Simulation summary

RPBE gives Zr3ZnGa3 (space group #12) (remark: +0.60 eV on another face) a H adsorption energy minus CO adsorption energy (RPBE) of 1.30 eV.
RPBE gives BaAuSb (space group #194) (remark: +0.09 eV on another face) a H adsorption energy minus CO adsorption energy (RPBE) of 0.36 eV.
RPBE predicts that Sr2Pt4SbAs2 (space group #119) has a H adsorption energy minus CO adsorption energy (RPBE) of 0.96 eV.
RPBE predicts that Zr3Cu2Zn (space group #227) (remark: +2.24 eV on another face) has a H adsorption energy minus CO adsorption energy (RPBE) of 2.84 eV.